Calculations on Sr2BiRuO6 (space group P21/c) with r2SCAN meta-GGA yield a valence-band separation E<sub>v1</sub> − E<sub>v2</sub> within the VBM spin channel of 0.01 eV.
Calculations on Cu1 H1 O5 Sr1 V1 (space group P2<sub>1</sub>2<sub>1</sub>2<sub>1</sub>) with r2SCAN meta-GGA yield a valence-band separation E<sub>v1</sub> − E<sub>v2</sub> within the VBM spin channel of 0.06 eV.
With r2SCAN+U, we obtain for F5 Ni1 Y1 (space group C2/c) a valence-band separation E<sub>v1</sub> − E<sub>v2</sub> within the VBM spin channel of 0.00 eV.
Calculations on Co1 Cr1 Cu2 O4 (space group P-3m1) with r2SCAN+U yield a valence-band separation E<sub>v1</sub> − E<sub>v2</sub> within the VBM spin channel of 0.00 eV.
With r2SCAN+U, we obtain for FrZnNiF6 (space group Imma) a valence-band separation E<sub>v1</sub> − E<sub>v2</sub> within the VBM spin channel of 0.00 eV.
Calculations on Cr2 Mn1 O8 W1 (space group Cmmm) with r2SCAN+U yield a valence-band separation E<sub>v1</sub> − E<sub>v2</sub> within the VBM spin channel of 0.15 eV.
With r2SCAN meta-GGA, we obtain for RbPbCuF6 (space group Imma) a valence-band separation E<sub>v1</sub> − E<sub>v2</sub> within the VBM spin channel of 0.57 eV.
With r2SCAN meta-GGA, we obtain for N3 O6 Pu1 (space group R3m) a valence-band separation E<sub>v1</sub> − E<sub>v2</sub> within the VBM spin channel of 0.15 eV.
Calculations on Fe2 Mo1 O9 Sr3 (space group P-3m1) with r2SCAN+U yield a valence-band separation E<sub>v1</sub> − E<sub>v2</sub> within the VBM spin channel of 0.00 eV.
Calculations on Ba1 Cu1 La1 O6 Ru1 (space group P1) with r2SCAN meta-GGA yield a valence-band separation E<sub>v1</sub> − E<sub>v2</sub> within the VBM spin channel of 0.10 eV.
Calculations on Tl3NpPu2Te6 (space group C2/m) with r2SCAN+rVV10 yield a valence-band separation E<sub>v1</sub> − E<sub>v2</sub> within the VBM spin channel of 0.10 eV.
With r2SCAN+U, we obtain for Cr1 La1 O6 Se1 (space group P-31c) a valence-band separation E<sub>v1</sub> − E<sub>v2</sub> within the VBM spin channel of 0.00 eV.
With r2SCAN+rVV10, we obtain for Cu1 Pa1 Rb1 S3 (space group Cmcm) a valence-band separation E<sub>v1</sub> − E<sub>v2</sub> within the VBM spin channel of 0.00 eV.
With r2SCAN+U, we obtain for Ba2FeTeO6 (space group C2/m) a valence-band separation E<sub>v1</sub> − E<sub>v2</sub> within the VBM spin channel of 0.08 eV.
With r2SCAN meta-GGA, we obtain for CaRuO4 (space group Pbcn) a valence-band separation E<sub>v1</sub> − E<sub>v2</sub> within the VBM spin channel of 0.00 eV.
With r2SCAN meta-GGA, we obtain for BaSrNp2O6 (space group Cmmm) a valence-band separation E<sub>v1</sub> − E<sub>v2</sub> within the VBM spin channel of 0.07 eV.
Calculations on Ag2 F8 Ti1 (space group P-3m1) with r2SCAN meta-GGA yield a valence-band separation E<sub>v1</sub> − E<sub>v2</sub> within the VBM spin channel of 0.00 eV.
With r2SCAN+U, we obtain for Ac2 Cd1 Mn1 O6 (space group C2/m) a valence-band separation E<sub>v1</sub> − E<sub>v2</sub> within the VBM spin channel of 0.00 eV.
Calculations on Na3PuO4(O2) (space group P21/c) with r2SCAN meta-GGA yield a valence-band separation E<sub>v1</sub> − E<sub>v2</sub> within the VBM spin channel of 0.00 eV.
Calculations on N1 Sr1 (space group C2/m) with r2SCAN meta-GGA yield a valence-band separation E<sub>v1</sub> − E<sub>v2</sub> within the VBM spin channel of 0.04 eV.
Calculations on C<sub>6</sub>H<sub>16</sub>Br<sub>4</sub>CuN<sub>2</sub> (space group P-1) with r2SCAN+rVV10 yield a valence-band separation E<sub>v1</sub> − E<sub>v2</sub> within the VBM spin channel of 0.00 eV.
With r2SCAN+U+rVV10, we obtain for Cl4 Cs2 F2 W1 (space group C2/m) a valence-band separation E<sub>v1</sub> − E<sub>v2</sub> within the VBM spin channel of 0.42 eV.
Calculations on Br8 Cs3 Cu1 Tl3 (space group C2/m) with r2SCAN+rVV10 yield a valence-band separation E<sub>v1</sub> − E<sub>v2</sub> within the VBM spin channel of 0.01 eV.
Calculations on Cd1 F4 Na1 (space group P2<sub>1</sub>/c) with r2SCAN meta-GGA yield a valence-band separation E<sub>v1</sub> − E<sub>v2</sub> within the VBM spin channel of 0.00 eV and an absolute VBM↑–VBM↓ separation of 0.04 eV.